[DFT-PBEsol] rhombohedral F6MgV [#148], F-site S, substitution level 1/24: spin polarisation in the vicinity of the Fermi level = 91.38 %, net μ_spin per cell = 3 μB, largest local spin magnetic moment μ_spin = 0.851 μB
[optB88-vdW] TaW4Mo [P21/m]: electronic DOS in a window of about ±0.4 eV centered on the Fermi energy = 0.444 states/eV per atom
[DFT (LDA)] InAl6P4As3 [R3m], neutral As-on-Al antisite (site 3 of 6), 42-atom cell: calculated maximum bandgap in the neighbourhood of the Fermi energy = 0.425 eV, calculated E_LUMO − E_HOMO = 0.425 eV
[HSE06+D3(BJ)] Pt5S2Se3Te5 [P3m1]: electronic DOS in a window of about ±0.4 eV centered on the Fermi energy = 0.236 states/eV per atom
[HISS] AlInSc, (11-20)-cut slab, ≈14 Å thick, Al → Cd substitution at the outermost Al sites: calculated band gap = 0.0 eV
[DFT-PBEsol] tetragonal FePt4Rh5 [#123], Pt-site Ni (site 2 of 2), 25% Ni substitution (remark: not the ground state): length of lattice vector a = 2.691 Å, unit cell dimension c = 18.55 Å, mean dopant–neighbour distance over the 12 closest atoms = 2.587 Å, atomic volume change ΔΩ/Ω_0 = -3.272 %
[TM] cubic Cu3Sb4Y3 [#220], Sb-site Ge, substitution level 1/16 (remark: doubtful: it includes the strain energy of another functional's geometry): substitution energy E_sub = 0.9 eV
[hybrid DFT (HSE06)] In2Al4N3P3 [P3m1], Ge substituting for Al (site 4 of 4), 1 in 12 (remark: doubtful: it includes the strain energy of another functional's geometry): substitution energy E_sub = 1.8 eV